First-principles data

DFT-PBEsol gives kesterite MgCu<sub>2</sub>SnS<sub>4</sub> (+1.5% uniaxial strain along [001]) a direction-averaged hole mass m<sub>h</sub> (harmonic mean) of 0.248 mₑ, a total energy per atom referenced to zero strain of 0.589 meV atom⁻¹ and a uniaxial stress (tension positive) of 0.677 GPa.

DFT-PBE gives trigonal Mg<sub>4</sub>S<sub>2</sub>SeTe (P3m1, trigonal) a direction-averaged hole mass m<sub>h</sub> (harmonic mean) of 0.486 mₑ, a Hill shear modulus of 15.89 GPa, a Hill-averaged Young's modulus of 42.69 GPa, an elastic stiffness constant C<sub>11</sub> of 69.34 GPa and an elastic stiffness constant C<sub>12</sub> of 36.34 GPa.

DFT-PBEsol predicts that cubic calcium titanium oxide (CaTiO<sub>3</sub>) (Pm-3m, cubic) (on the lattice of CaZrO3) (remark: doubtful) has a direction-averaged hole mass m<sub>h</sub> (harmonic mean) of 1.302 mₑ.

rev-vdW-DF2 gives WMo3Se3Te5 (P3m1) (+1.12% shear strain between [1-100] and [0001]) (remark: doubtful) a direction-averaged hole mass m<sub>h</sub> (harmonic mean) of 2.602 mₑ.